formula  space group  system  theory  remark  result
ScNiAlO4  No. 74  neutral Sc vacancy (V_{Sc}), supercell size: 28 atoms  r2SCAN+rVV10  not the ground state; doubtful: the moment doesn't fit the electron count, so bands are partly filled on this k-mesh  net spin magnetisation per cell 10.87 μB; largest single-site spin moment (m_max) 1.869 μB
CuZrBr6  C2  neutral Br vacancy (next to 1 Cu), 32-atom cell  rVV10  -  net spin magnetisation per cell 3 μB; largest single-site spin moment (m_max) 0.404 μB
Cs2MnF5  P4/mmm  Co substituting for Mn, 1 in 4  MS1  not the ground state; doubtful: the moment doesn't fit the electron count, so bands are partly filled on this k-mesh  net spin magnetisation per cell 14.39 μB; largest single-site spin moment (m_max) 3.546 μB
cubic perovskite TlMnCl3  No. 221  Fe atom occupying a Mn lattice site (Fe_{Mn}), on 1 of 6 sublattice sites  r2SCAN+rVV10  -  net spin magnetisation per cell 1 μB; largest single-site spin moment (m_max) 4.480 μB
alpha-WO3  No. 130  Rh atom occupying a W lattice site (Rh_{W}), 12.5% Rh doping  DFT (r2SCAN)  doubtful: the moment doesn't fit the electron count, so bands are partly filled on this k-mesh  net spin magnetisation per cell 2.845 μB; largest single-site spin moment (m_max) 0.984 μB
AgBiSBr2  No. 63  neutral Bi on the Ag site (Bi_{Ag}), supercell size: 30 atoms  rVV10  doubtful  net spin magnetisation per cell 0.437 μB; largest single-site spin moment (m_max) 0.124 μB
Ag2CuVTe4  P-42m  Cd substituting for Cu, 1 in 4  DFT (r2SCAN)  -  net spin magnetisation per cell 1 μB; largest single-site spin moment (m_max) 1.047 μB
K2PtTe2  C2/m  Sb substituting for Te, 1 in 14  DFT (PBEsol)  -  net spin magnetisation per cell 1 μB; largest single-site spin moment (m_max) 0.202 μB
Sr3Lu4O9  R3  Zr substituting for Lu (site 3 of 4), 1 in 8  WC  doubtful  net spin magnetisation per cell 0.000 μB; largest single-site spin moment (m_max) 0.000 μB
GaAlPAs  No. 156  Ge atom occupying a P lattice site (Ge_{P}), on 1 of 9 sublattice sites  DFT (r2SCAN)  doubtful  net spin magnetisation per cell 0.236 μB; largest single-site spin moment (m_max) 0.030 μB
As2Se5  No. 43  I atom occupying a Se lattice site (I_{Se}) (next to 1 As and 1 Se), on 1 of 20 sublattice sites  DFT (PBEsol)  doubtful  net spin magnetisation per cell 0.500 μB; largest single-site spin moment (m_max) 0.139 μB
wolframite-type ScTaO4  -  Mo atom occupying a Ta lattice site (Mo_{Ta}), on 1 of 4 sublattice sites  DFT-LDA  -  net spin magnetisation per cell 1 μB; largest single-site spin moment (m_max) 0.716 μB
Cs5CuSb2  No. 166  neutral Sb vacancy (V_{Sb}), supercell size: 32 atoms  optPBE-vdW  -  net spin magnetisation per cell 0.985 μB; largest single-site spin moment (m_max) 0.029 μB
ZrW2O8  No. 31  Ta atom occupying a Zr lattice site (Ta_{Zr}), on 1 of 4 sublattice sites  DFT (r2SCAN)  doubtful: the moment doesn't fit the electron count, so bands are partly filled on this k-mesh  net spin magnetisation per cell 0.750 μB; largest single-site spin moment (m_max) 0.191 μB
NaIn2GaF6  No. 225  Pb atom occupying a Ga lattice site (Pb_{Ga}), on 1 of 4 sublattice sites  DFT (r2SCAN)  -  net spin magnetisation per cell 1 μB; largest single-site spin moment (m_max) 0.089 μB
Ga6Al2NP7  No. 6  neutral H interstitial (H_{i}), supercell size: 32 atoms  DFT (PBEsol)  doubtful  net spin magnetisation per cell 0.333 μB; largest single-site spin moment (m_max) 0.033 μB
Cs2Rb2OBr2  No. 139  neutral Br vacancy (V_{Br}), supercell size: 35 atoms  r2SCAN+D3(BJ)-ATM  -  net spin magnetisation per cell 1 μB; largest single-site spin moment (m_max) 0.013 μB
Mn2Ge  No. 194  As atom occupying a Mn lattice site (As_{Mn}) (11-fold site), on 1 of 24 sublattice sites  DFT (r2SCAN)  doubtful  net spin magnetisation per cell 74.04 μB
Sc2Se3  No. 148  Hf atom occupying a Sc lattice site (Hf_{Sc}) (site 3 of 3), on 1 of 16 sublattice sites  r2SCAN+D3(BJ)-ATM  doubtful: the moment doesn't fit the electron count, so bands are partly filled on this k-mesh  net spin magnetisation per cell 0.505 μB; largest single-site spin moment (m_max) 0.075 μB
β′-MoO3  -  Cu atom occupying a Mo lattice site (Cu_{Mo}) (site 2 of 2), on 1 of 8 sublattice sites  mTASK  -  net spin magnetisation per cell 5 μB; largest single-site spin moment (m_max) 1.145 μB
AlPSiS  -  neutral Si-on-Al antisite in a sheet, 48-atom cell  WC  doubtful  net spin magnetisation per cell 0.453 μB; largest single-site spin moment (m_max) 0.040 μB
Fe6CoSi  No. 123  Al atom occupying a Si lattice site (Al_{Si}), on 1 of 4 sublattice sites  DFT (PBEsol)  -  net spin magnetisation per cell 56.84 μB; largest single-site spin moment (m_max) 2.409 μB
Ca4O3F2  No. 12  N atom occupying an O lattice site (N_{O}) (6-fold site), on 1 of 9 sublattice sites  mTASK  -  net spin magnetisation per cell 1 μB; largest single-site spin moment (m_max) 0.608 μB
Mg3Zn4S2Se5  No. 160  neutral Zn vacancy (V_{Zn}) (site 1 of 4), supercell size: 42 atoms  DFT (PBEsol)  doubtful: the moment doesn't fit the electron count, so bands are partly filled on this k-mesh  net spin magnetisation per cell 0.812 μB; largest single-site spin moment (m_max) 0.122 μB